DFT results

Formula & Space group & Case & Functional & Remark & Bader charge of the Co atom in charge state +1 [e] \\
\hline
2H-MoTe2 & P63/mmc & interstitial Co atom & r²SCAN+rVV10 & this charge state isn't settled & -0.03 \\